DFT results

rhombohedral ThBa2PoO6 in #148 | r²SCAN + spin-orbit coupling | valence-band spin splitting Δ_v: 0.00 meV | valence-band spin-splitting strength α_v: 0.00 eV Å | energy separation of the spin-split conduction bands: 0.00 meV | spin-splitting strength α in the conduction band: 0.00 eV Å
K3Ta2S11 in C2/c | r²SCAN + spin-orbit coupling | valence-band spin splitting Δ_v: 0.00 meV | valence-band spin-splitting strength α_v: 0.00 eV Å | energy separation of the spin-split conduction bands: 0.00 meV | spin-splitting strength α in the conduction band: 0.00 eV Å
orthorhombic Be2PN3 in #36 | r²SCAN + spin-orbit coupling | valence-band spin splitting Δ_v: 1 meV | energy separation of the spin-split conduction bands: 0.00 meV
orthorhombic AgSb5O13 in #63 | r²SCAN + spin-orbit coupling | valence-band spin splitting Δ_v: 0.00 meV | valence-band spin-splitting strength α_v: 0.00 eV Å | energy separation of the spin-split conduction bands: 0.00 meV | spin-splitting strength α in the conduction band: 0.00 eV Å
trigonal FrSbAs2O8 in #147 | r²SCAN + spin-orbit coupling | valence-band spin splitting Δ_v: 0.00 meV | valence-band spin-splitting strength α_v: 0.00 eV Å | energy separation of the spin-split conduction bands: 0.00 meV | spin-splitting strength α in the conduction band: 0.00 eV Å
AgBSe2 in Cc | r²SCAN + spin-orbit coupling | valence-band spin splitting Δ_v: 0.00 meV | valence-band spin-splitting strength α_v: 0.07 eV Å | energy separation of the spin-split conduction bands: 0.00 meV
hexagonal Mg3Yb4H14 in #189 | r²SCAN + spin-orbit coupling | valence-band spin splitting Δ_v: 3 meV | valence-band spin-splitting strength α_v: 0.05 eV Å | energy separation of the spin-split conduction bands: 0.00 meV
calcium scandium silicate garnet | r²SCAN + spin-orbit coupling | valence-band spin splitting Δ_v: 0.00 meV | valence-band spin-splitting strength α_v: 0.00 eV Å | energy separation of the spin-split conduction bands: 0.00 meV | spin-splitting strength α in the conduction band: 0.00 eV Å